With ωB97M-V//r2SCAN+rVV10, we obtain for the reaction Ca(OCH3)* + CH3OH(g) → Ca(OCH3)2* + H* (on O) at a top Ca atom (originally bonded to 5 O) on bare CaO(100) (1.37 nm² cell) (remark: not checked against measurements) a reaction energy of the ligand's uptake of -1.11 eV.
Calculations on the reaction PbBr* + F* + SiBr4(g) → PbBr2* + SiFBr3(g) at a top Pb atom (originally bonded to 7 F) on β-PbF2(111) (1.35 nm² cell) with ωB97M-V//r2SCAN+rVV10 (remark: not checked against measurements; may include a rearrangement of the surface) yield a reaction energy of the ligand's uptake of -1.20 eV.
Calculations on the reaction La(NMe2)2* + Cl* + HNMe2(g) → La(NMe2)3* + HCl(g) at a top La atom (originally bonded to 8 Cl) on LaCl3(10-10) surface (surface area of 1.96 nm² per cell) with ωB97M-V//r2SCAN+rVV10 (remark: not checked against measurements; a state may be metastable) yield a reaction energy of the ligand's uptake of 2.18 eV.
Calculations on the reaction Al(N2H4)* + N2H4(g) → Al(N2H4)2* at a top Al atom (originally bonded to 6 F) on sixfold-coordinated site on the α-AlF3 (01-12) surface (surface area of 1.92 nm² per cell) with r2SCAN+rVV10 (remark: not checked against measurements; a state may be metastable) yield a reaction energy of the ligand's uptake of 0.01 eV.
Calculations on the reaction Zr(CF3COO)3* + F* + CF3COOH(g) → Zr(CF3COO)4* + HF(g) at a top Zr atom (originally bonded to 6 F; already out on the surface, 6.4 Å from its lattice site) on m-ZrO2(-111) fluorinated to 18.0 F per nm² (for a reconstructed variant of the surface, lateral cell area 1.33 nm²) with RPBE//r2SCAN+rVV10 (remark: not checked against measurements; crowded by its periodic images; includes a rearrangement of the surface; the surface has many rebuilt forms, and lower ones may exist; the surface is metastable, as it has a lower form) yield a reaction energy of the ligand's uptake of 0.95 eV.
Calculations on the reaction Ga* + N2H4(g) → Ga(N2H4)* at a top Ga atom (originally bonded to 5 F) on 5-fold site on the GaF3(01-12) surface (surface area of 2.01 nm² per cell) with ωB97M-V//r2SCAN+rVV10 (remark: not checked against measurements) yield a reaction energy of the ligand's uptake of -2.51 eV.
Calculations on the reaction Sr(OiPr)* + F* + iPrOH(g) → Sr(OiPr)2* + HF(g) at a top Sr atom (originally bonded to 7 F) on SrF2(111) surface (surface area of 1.29 nm² per cell) with rev-vdW-DF2//r2SCAN+rVV10 (remark: not checked against measurements) yield a reaction energy of the ligand's uptake of 0.69 eV.
With HSE06-D3(BJ)//r2SCAN+rVV10, we obtain for the reaction Al(OiPr)* + F* + iPrOH(g) → Al(OiPr)2* + HF(g) at a top Al atom (originally bonded to 3 O and 3 F) on fluorinated α-phase Al2O3(0001) with 15.3 F per square nanometre (surface area of 1.37 nm² per cell) (remark: not checked against measurements; a state may be metastable) a reaction energy of the ligand's uptake of 0.87 eV.
Calculations on the reaction Sn(HCOO)2* + F* + HCOOH(g) → Sn(HCOO)3* + HF(g) at a top Sn atom (originally bonded to 6 F) on SnF4(001) surface (surface area of 1.65 nm² per cell) with ωB97M-V//r2SCAN+rVV10 (remark: not checked against measurements) yield a reaction energy of the ligand's uptake of 0.03 eV.
Calculations on the reaction Ga(CF3COO)* + Cl* + CF3COOH(g) → Ga(CF3COO)2* + HCl(g) at a top Ga atom (originally bonded to 3 N and 2 Cl) on GaN(0001) with three Cl for every four top Ga atoms (surface area of 1.05 nm² per cell) with rev-vdW-DF2//r2SCAN+rVV10 (remark: not checked against measurements; a state may be metastable; the polar slab has an unscreened field) yield a reaction energy of the ligand's uptake of 3.30 eV.
Calculations on the reaction Ag* + Cl* + Hhfac(g) → Ag(hfac)* + HCl(g) at a top Ag atom (originally bonded to 4 Cl) on AgCl(100) surface (surface area of 1.81 nm² per cell) with HSE06-D3(BJ)//r2SCAN+rVV10 (remark: not checked against measurements; includes a rearrangement of the surface; the whole slab distorted, so it may not be the real surface) yield a reaction energy of the ligand's uptake of 1.10 eV.
Calculations on the reaction Zr(HCOO)3* + F* + HCOOH(g) → Zr(HCOO)4* + HF(g) at the added Zr atom (originally bonded to 6 F) on β-ZrF4(100) with one added ZrF4 unit (1.54 nm² cell) with rev-vdW-DF2//r2SCAN+rVV10 (remark: not checked against measurements) yield a reaction energy of the ligand's uptake of 0.16 eV.